Calculated properties

## InGa2NpCl6 (indium gallium neptunium chloride) (R3, rhombohedral)
r2SCAN+rVV10 results
electron density of states mass: 15 m_e
effective density of conduction states at 300 K: 1.5e+21 per cm³
distance to the next conduction band of its spin: 0.07 eV
distance to the conduction bottom of the other spin: 0.42 eV
hole mass: 25 m_e
hole density of states mass: 9.7 m_e

## Sr2FeWO6 (P-1)
r2SCAN+U results
electron density of states mass: 3.0 m_e
effective density of conduction states at 300 K: 1.3e+20 per cm³
distance to the next conduction band of its spin: 0.00 eV
hole mass: 28 m_e
hole density of states mass: 17 m_e
effective density of valence states at 300 K: 1.7e+21 per cm³

## Rb2NpPu2S6 (C2/m)
r2SCAN+rVV10 results
electron density of states mass: 7.4 m_e
effective density of conduction states at 300 K: 5e+20 per cm³
distance to the next conduction band of its spin: 0.03 eV
hole density of states mass: 18 m_e
effective density of valence states at 300 K: 1.9e+21 per cm³
distance to the next valence band of its spin: 0.03 eV

## C8H10O8P2U (P21/c, monoclinic)
r2SCAN+rVV10 results
electron density of states mass: 28 m_e
effective density of conduction states at 300 K: 3.7e+21 per cm³
distance to the next conduction band: 0.00 eV
hole mass: 4.8 m_e
hole density of states mass: 4.2 m_e
effective density of valence states at 300 K: 2.1e+20 per cm³

## RbBaBr3 (Pnma)
r2SCAN+rVV10 results
electron density of states mass: 0.57 m_e
effective density of conduction states at 300 K: 1.1e+19 per cm³
distance to the next conduction band: 0.01 eV
hole mass: 3.2 m_e
hole density of states mass: 3.0 m_e
effective density of valence states at 300 K: 1.3e+20 per cm³

## Tl4Y3NpSe8 (thallium yttrium neptunium selenide) (R-3m, rhombohedral)
r2SCAN+rVV10 results
electron density of states mass: 1.6 m_e
effective density of conduction states at 300 K: 5.2e+19 per cm³
distance to the next conduction band of its spin: 0.00 eV
distance to the conduction bottom of the other spin: 0.07 eV
hole mass: 1.3 m_e
hole density of states mass: 1.6 m_e

## La2Zr2O5Se2 (I4/mmm, tetragonal)
DFT (r2SCAN) results
electron density of states mass: 2.1 m_e
effective density of conduction states at 300 K: 7.5e+19 per cm³
distance to the next conduction band: 0.01 eV
hole mass: 0.70 m_e
hole density of states mass: 2.3 m_e
effective density of valence states at 300 K: 9e+19 per cm³

## Zn3(OH)2F4 (Pnnm, orthorhombic)
DFT (r2SCAN) results
electron density of states mass: 0.43 m_e
effective density of conduction states at 300 K: 7e+18 per cm³
distance to the next conduction band: 2.34 eV
hole mass: 5.1 m_e
hole density of states mass: 12 m_e
effective density of valence states at 300 K: 1.1e+21 per cm³